Calculated properties

binary-encounter-Bethe (BEB) theory on Hartree-Fock orbitals with an ωB97M-V threshold predicts that gaseous NiClBr (name: bromochloronickel) (remark: not checked against measurements) has a total electron-impact ionization cross section at 12 eV of 0.101 Å² and a total electron-impact ionization cross section at 15 eV of 1.48 Å².

binary-encounter-Bethe (BEB) theory on Hartree-Fock orbitals with an ωB97M-V threshold predicts that gaseous NbCl5(C2H4) (name: pentachloro(ethylene)niobium) (remark: not checked against measurements) has a total electron-impact ionization cross section at 12 eV of 0.194 Å², a total electron-impact ionization cross section at 15 eV of 2.14 Å², a total electron-impact ionization cross section at 20 eV of 7.76 Å², a total electron-impact ionization cross section at 30 eV of 15.5 Å², a total electron-impact ionization cross section at 50 eV of 21.9 Å² and a total electron-impact ionization cross section at 70 eV of 23.2 Å².

binary-encounter-Bethe (BEB) theory on G0W0 levels//ωB97X-D3(BJ) predicts that gaseous HfF4(C2H4) (name: (ethylene)tetrafluorohafnium) (remark: not checked against measurements) has a total electron-impact ionization cross section at 12 eV of 0.00468 Å², a total electron-impact ionization cross section at 15 eV of 0.320 Å², a total electron-impact ionization cross section at 20 eV of 2.65 Å², a total electron-impact ionization cross section at 30 eV of 6.84 Å², a total electron-impact ionization cross section at 50 eV of 11.0 Å² and a total electron-impact ionization cross section at 70 eV of 12.7 Å².

binary-encounter-Bethe (BEB) theory on Hartree-Fock orbitals with an ωB97M-V threshold gives gaseous NiOF (name: fluorooxonickel) (remark: not checked against measurements; its ionization threshold is unsure) a total electron-impact ionization cross section at 12 eV of 0.00226 Å² and a total electron-impact ionization cross section at 15 eV of 0.166 Å².

binary-encounter-Bethe (BEB) theory on G0W0 levels//ωB97X-D3(BJ) predicts that gaseous Ge(CH2SiMe3)Cl3 (name: trichloro(trimethylsilylmethyl)germane) (remark: not checked against measurements) has a total electron-impact ionization cross section at 12 eV of 0.371 Å², a total electron-impact ionization cross section at 15 eV of 3.58 Å², a total electron-impact ionization cross section at 20 eV of 10.8 Å², a total electron-impact ionization cross section at 30 eV of 20.5 Å², a total electron-impact ionization cross section at 50 eV of 27.8 Å² and a total electron-impact ionization cross section at 70 eV of 28.9 Å².

binary-encounter-Bethe (BEB) theory on G0W0 levels//ωB97X-D3(BJ) predicts that gaseous SiHClBr2 (name: dibromochlorosilane) (remark: not checked against measurements) has a total electron-impact ionization cross section at 12 eV of 0.298 Å², a total electron-impact ionization cross section at 15 eV of 2.42 Å², a total electron-impact ionization cross section at 20 eV of 6.30 Å², a total electron-impact ionization cross section at 30 eV of 11.2 Å², a total electron-impact ionization cross section at 50 eV of 14.5 Å² and a total electron-impact ionization cross section at 70 eV of 14.8 Å².

binary-encounter-Bethe (BEB) theory on G0W0 levels//ωB97X-D3(BJ) gives gaseous InBr3(C2H4) (name: tribromo(ethylene)indium) (remark: not checked against measurements) a total electron-impact ionization cross section at 12 eV of 1.19 Å², a total electron-impact ionization cross section at 15 eV of 4.71 Å², a total electron-impact ionization cross section at 20 eV of 9.97 Å², a total electron-impact ionization cross section at 30 eV of 16.6 Å², a total electron-impact ionization cross section at 50 eV of 21.4 Å² and a total electron-impact ionization cross section at 70 eV of 21.9 Å².

binary-encounter-Bethe (BEB) theory on G0W0 levels//ωB97X-D3(BJ) predicts that gaseous SnF2(OH) (name: difluoro(hydroxo)tin) (remark: not checked against measurements) has a total electron-impact ionization cross section at 12 eV of 0.0664 Å², a total electron-impact ionization cross section at 15 eV of 0.428 Å², a total electron-impact ionization cross section at 20 eV of 1.92 Å², a total electron-impact ionization cross section at 30 eV of 4.32 Å², a total electron-impact ionization cross section at 50 eV of 6.65 Å² and a total electron-impact ionization cross section at 70 eV of 7.49 Å².

binary-encounter-Bethe (BEB) theory on G0W0 levels//ωB97X-D3(BJ) predicts that gaseous Ge(GeH3)Cl3 (name: trichloro(germyl)germane) (remark: not checked against measurements) has a total electron-impact ionization cross section at 12 eV of 0.218 Å², a total electron-impact ionization cross section at 15 eV of 2.63 Å², a total electron-impact ionization cross section at 20 eV of 7.28 Å², a total electron-impact ionization cross section at 30 eV of 13.3 Å², a total electron-impact ionization cross section at 50 eV of 17.6 Å² and a total electron-impact ionization cross section at 70 eV of 18.0 Å².

binary-encounter-Bethe (BEB) theory on Hartree-Fock orbitals with an ωB97M-V threshold predicts that gaseous SbCl2(SH) (name: dichloro(sulfanyl)antimony) (remark: not checked against measurements) has a total electron-impact ionization cross section at 12 eV of 0.570 Å².

binary-encounter-Bethe (BEB) theory on Hartree-Fock orbitals with an ωB97M-V threshold gives gaseous ZrCl2(OMe)2 (name: dichlorodimethoxozirconium) (remark: not checked against measurements) a total electron-impact ionization cross section at 12 eV of 0.126 Å² and a total electron-impact ionization cross section at 15 eV of 1.80 Å².

binary-encounter-Bethe (BEB) theory on G0W0 levels//ωB97X-D3(BJ) gives gaseous AuCl(N2) (name: chloro(dinitrogen)gold) (remark: not checked against measurements) a total electron-impact ionization cross section at 12 eV of 0.589 Å², a total electron-impact ionization cross section at 15 eV of 2.25 Å², a total electron-impact ionization cross section at 20 eV of 4.90 Å², a total electron-impact ionization cross section at 30 eV of 8.76 Å², a total electron-impact ionization cross section at 50 eV of 12.0 Å² and a total electron-impact ionization cross section at 70 eV of 12.7 Å².

binary-encounter-Bethe (BEB) theory on Hartree-Fock orbitals with an ωB97M-V threshold gives gaseous InCl2(OEt) (name: dichloro(ethoxo)indium) (remark: not checked against measurements) a total electron-impact ionization cross section at 12 eV of 0.164 Å² and a total electron-impact ionization cross section at 15 eV of 1.53 Å².

binary-encounter-Bethe (BEB) theory on G0W0 levels//ωB97X-D3(BJ) predicts that gaseous IrO2Cl (name: chlorodioxoiridium) (remark: not checked against measurements) has a total electron-impact ionization cross section at 12 eV of 0.169 Å², a total electron-impact ionization cross section at 15 eV of 1.13 Å², a total electron-impact ionization cross section at 20 eV of 3.52 Å², a total electron-impact ionization cross section at 30 eV of 7.02 Å², a total electron-impact ionization cross section at 50 eV of 10.2 Å² and a total electron-impact ionization cross section at 70 eV of 11.1 Å².

binary-encounter-Bethe (BEB) theory on G0W0 levels//ωB97X-D3(BJ) predicts that gaseous n-C4H10 (name: butane) (remark: not checked against measurements) has a total electron-impact ionization cross section at 12 eV of 0.0218 Å², a total electron-impact ionization cross section at 15 eV of 1.13 Å², a total electron-impact ionization cross section at 20 eV of 3.95 Å², a total electron-impact ionization cross section at 30 eV of 8.12 Å², a total electron-impact ionization cross section at 50 eV of 11.5 Å² and a total electron-impact ionization cross section at 70 eV of 12.1 Å².